compound, space group, system, functional, remark, result
YCdRbBr5Cl, "P1, No. 1", under uniaxial strain of +1% in the [001] direction, PBEsol, -, volume 36 Å³/atom
TiGeP2O, "Cc, No. 9", -, WC, doubtful: this method may have relaxed the cell to another structure than the given one, calculated smallest direct gap 0.314 eV
Zr3SSeTe4, "P3m1, No. 156", -, BEEF-vdW, -, density of states within about 0.2 eV of the Fermi level 0.233 states/eV per atom
VWCSi, "Pmm2, No. 25", -, RPA@r²SCAN, -, formation energy 0.0 eV/atom
Ba3La3AlGa2Si3, C2, on the lattice of Ca3La3AlGa2Si3, r2SCAN, -, mean distance to the nearest neighbour 2.824 Å; mean distance from the Ba site to its 7 nearest neighbours 3.263 Å
PbSrSO6, "P312, No. 149", -, AFQMC, -, cohesive energy 4.181 eV/atom
AlAg, "P2/m, No. 10", -, HSE06, -, density of states within about 0.2 eV of the Fermi level 0.265 states/eV per atom
WGeO4, I41md, -, LDA, doubtful: it includes the strain energy of another functional's geometry, energy of mixing from GeO2 and WO2 in the P42/mnm structure 119.4 meV/atom
Ti3SO5, "P31m, No. 157", -, rVV10, doubtful, mean electron effective mass 1.88 m_e
Bi2In2CoAg, "F222, No. 22", -, HSE06, doubtful: it relaxed to a cell whose proportions differ from the given one's by over 8%, formation energy 0.1 eV/atom
MgLaY, I4mm, -, PBEsol, doubtful, phonon-limited resistivity at 300 K 146 μΩ cm
CaO3, "Aea2, No. 41", "(001) plane strained biaxially by +1.5%, remaining dimensions unchanged", AK13, -, calculated smallest direct gap 3.713 eV
Y2Ba2O5, "C2/m, No. 12", -, r2SCAN, -, lowest optical phonon at the zone centre (negative if imaginary) 86.51 cm⁻¹; mean electronic relative permittivity 3.913; long-wavelength refractive index (mean over directions) 1.978
In2Mg3O6, "R3m, No. 160", -, WC, doubtful: it includes the strain energy of another functional's geometry, formation energy -2.2 eV/atom
LiFeF6, P312, on the lattice of LiRuF6, MACE-MPA-0 (machine-learned potential), -, lowest optical phonon at the zone centre (negative if imaginary) 73.89 cm⁻¹
Zn3Mo, "Pmm2, No. 25", lattice parameters set to MoPd3 values, r²SCAN+rVV10, -, density of states within about 0.2 eV of the Fermi level 0.350 states/eV per atom; mean Fermi velocity 4.374 10⁵ m/s